Calculated properties

Ga₆P₄AsSb (Cm) was studied in DFT (PBE), where its cell volume per atom equals 22.7 A^3/atom.
Within PET-OMAD-S+D3(BJ) (machine-learned potential), Sn₄S₃Se₅ (Cm) (-4.5% biaxial strain in the (010) plane) is found to have a strain-induced change in total energy of 25.56 meV per atom and an average in-plane stress (σ_xx + σ_yy)/2 (tensile > 0) of -4.206 GPa.
Within DFT (PBE), Ba₃CaF₈ (Pm3̄m) is found to have a total (electronic + ionic) dielectric constant of 10.6.
Within PET-OMAD-S (machine-learned potential), ScZn₂ (I4/mmm) is found to have a shear modulus (VRH average) of 43.37 GPa, a Young's modulus E in the Hill approximation of 110.0 GPa, a C11 of 109.0 GPa, a C12 of 56.44 GPa, a C13 of 65.44 GPa and a C33 of 121.0 GPa.
Within SevenNet-0 (machine-learned potential), RuCoSi₄ (P4/mmm) is found to have a cell volume per atom of 13.9 A^3/atom.
In4GaBi5 (R3m) was studied in DFT (PBE), where its unit-cell edge length a equals 4.792 Å, its unit-cell parameter c equals 58.69 Å, its crystallographic density D_x equals 6.719 g/cm^3, its average nearest-neighbor distance equals 2.914 Å, its shortest Bi nearest-neighbour distance equals 2.803 Å and its maximum distance from Bi to its first-shell neighbors equals 2.970 Å.
Within GW (G0W0 from PBE), RbAuSe (Cmcm) (+3% biaxial strain in the (001) plane) is found to have a computed smallest valence-to-conduction band gap at the same k-point of 3.153 eV.
Within TPSS, Ga₂Al₂SbPAs₂ (Aem2) is found to have a computed VBM–CBM gap of 0.80 eV.